MoRe₄Ta₂ (No. 12); MACE-MPA-0 (machine-learned potential); K0 326 GPa
Fe₆ReGe₆ (No. 191); PET-OMat-S (machine-learned potential); K0 119 GPa
Au₄HfScSi₂ (No. 38), lattice parameters set to ScHfPt₄Si₂ values; PBEsol; K0 231 GPa
Co₈Ru₄W₂AlNb (No. 107); SevenNet-l3i5 (machine-learned potential); K0 235 GPa